{"formula": "a shorted capacitor of wurtzite Ga0.67Sc0.33N (0001) between Ir-ended IrAl(001) electrodes", "case": "8 cation planes thick, ordered alloy with zigzag chains of the rarer cation, CsCl-type IrAl strained to fit the film, abrupt single-domain model, at the interface that the polarization points toward", "xc": "r2SCAN+rVV10", "remark": "not checked against measurements", "number of contacts from film N to electrode Ir, normalized by interface area [per nm²]": 2.3, "length of the shortest contact between nitrogen in the film and iridium in the electrode [Å]": 2.37, "mean contact distance between the film's nitrogen and the electrode's iridium atoms [Å]": 2.37, "number of contacts from film Ga to electrode Ir, normalized by interface area [per nm²]": 21.1, "length of the shortest contact between gallium in the film and iridium in the electrode [Å]": 2.55, "mean contact distance between the film's gallium and the electrode's iridium atoms [Å]": 2.76}